Calculated properties

At the r2SCAN+rVV10 level, the reaction Mo(cht)(CO)3 → Mo(cht)(CO)2* + CO (Mo(cht)(CO)3 = tricarbonyl(cycloheptatriene)molybdenum) on amorphous TiO2 with 4.1 OH per nm² (1.46 nm² cell) (remark: one patch of a glass that a learned potential made) shows a length of the new Mo-O bond in the product of 2.23 Å.
According to r2SCAN+rVV10, the reaction MoO2Cl2 → MoO2Cl* + Cl* (dissociative adsorption) on bare bixbyite In2O3(111) (1.78 nm² cell) has a length of the new Mo-O bond in the product of 1.88 Å and a length of the new Cl-In bond in the product of 2.62 Å.
At the r2SCAN+rVV10 level, the reaction O-H* + Mo(MeCp)(CO)2(NO) → O-Mo(CO)2(NO)* + MeCpH (Mo(MeCp)(CO)2(NO) = dicarbonyl(methylcyclopentadienyl)(nitrosyl)molybdenum) on amorphous SiO2 film surface with an areal OH density of 4.1/nm² (1.45 nm² cell) (remark: one patch of a glass that a learned potential made; the slab has a lower form) shows a length of the new Mo-O bond in the product of 2.02 Å.
According to r2SCAN+rVV10, the reaction O-H* + MoCp2H2 → O-MoH2(C5H5)* + CpH (MoCp2H2 = bis(cyclopentadienyl)dihydridomolybdenum) on β-Si3N4(0001) with mixed OH/NH termination (6.0 and 6.0 groups per nm², respectively) (1.50 nm² cell) (remark: the slab has a lower form) has a length of the new Mo-O bond in the product of 1.88 Å.
According to r2SCAN+rVV10, the reaction Mo(CO)6 → Mo(CO)5* + CO on TiN(111) surface with a full O monolayer at bulk-continuation N sites, one in three O present as O-H (0.93 nm² cell) has a length of the new Mo-O bond in the product of 2.39 Å.
According to r2SCAN+rVV10, the reaction O-H* + MoO2Cl2 → O-MoO2Cl* + HCl on (0001) face of 4H-SiC with a single OH on every outermost silicon (0.98 nm² cell) (remark: on the hexagonally stacked one of this polytype's two terraces) has a length of the new Mo-O bond in the product of 1.91 Å.
At the r2SCAN+rVV10 level, the reaction O-H* + MoO2Cl2 → O-MoO2Cl* + HCl on amorphous Ta2O5 film surface with an areal OH density of 4.7/nm² (1.27 nm² cell) (remark: one patch of a glass that a learned potential made; other bonds change too; the slab has a lower form) shows a length of the new Mo-O bond in the product of 1.81 Å.
According to r2SCAN+rVV10, the reaction MoO2Cl2 → MoO2Cl* + Cl* on amorphous InGaZnO4 film surface with an areal OH density of 6.9/nm² (1.16 nm² cell) (remark: one patch of a glass that a learned potential made; the slab has a lower form) has a length of the new Mo-O bond in the product of 1.85 Å and a length of the new Cl-Ga bond in the product of 2.18 Å.
At the r2SCAN+rVV10 level, the reaction MoCl5 → MoCl4* + Cl* on hydroxylated m-ZrO2(-111), bridging OH coverage 4.5 nm⁻² (1.33 nm² cell) (remark: other bonds change too) shows a length of the new Mo-O bond in the product of 1.72 Å and a length of the new Cl-Zr bond in the product of 2.51 Å.
According to r2SCAN+rVV10, the reaction MoF6 → MoF5* + F* (dissociative adsorption) on bare HfO2(-111) in the monoclinic phase (1.31 nm² cell) (remark: a further reaction gives a lower product) has a length of the new Mo-O bond in the product of 2.27 Å and a length of the new F-Hf bond in the product of 2.13 Å.
According to r2SCAN+rVV10, the reaction OH* + AcOH → OAc* + H2O (AcOH = acetic acid) on amorphous MoO3 with 4.1 OH/nm² (model of the native oxide on Mo) (1.46 nm² cell) (remark: one patch of a glass that a learned potential made) has a length of the new Mo-O bond in the product of 2.06 Å.